DFT results

compound; symmetry; functional; remark; result
h-TiAl2; -; rev-vdW-DF2; without LO-TO splitting; highest-frequency Γ mode without LO–TO splitting 347 cm^-1
TlRbSe; F-43m, No. 216; hybrid DFT (HSE06); -; theoretical lowest direct band-gap energy E_dir 2.252 eV